Computed values

1. InGa4PAs4 [R3m]: PBE0 theoretical energy band gap 1.52 eV
2. TlVF8 [Amm2]: M06-SX theoretical energy band gap 3.80 eV
3. PtS2 [R-3m], external pressure of 6 GPa: evGW0@PBEsol theoretical energy band gap 1.60 eV [experiment: PtS2 (P-3m1) at ambient pressure: band gap = 0.95 eV]
4. CO2 [Pbcn], at 1.5 GPa: DD-r2SCANH theoretical energy band gap 11.79 eV